- HN(CH3)2/RhAl(110) with mixed Al/Rh termination: rev-vdW-DF2 (remark: this method missed its lab check on binding energies) G_ads (harmonic), 10 Pa, 200 °C 0.18 eV, G_ads (harmonic), 10 Pa, 300 °C 0.43 eV, G_ads (harmonic), 10 Pa, 400 °C 0.67 eV
- NiI2/NiSi(111) with mixed Ni/Si termination: rev-vdW-DF2 (remark: this method missed its lab check on binding energies; some starts fell apart, so it may be short-lived) G_ads (harmonic), 10 Pa, 200 °C -2.91 eV, G_ads (harmonic), 10 Pa, 300 °C -2.64 eV, G_ads (harmonic), 10 Pa, 400 °C -2.37 eV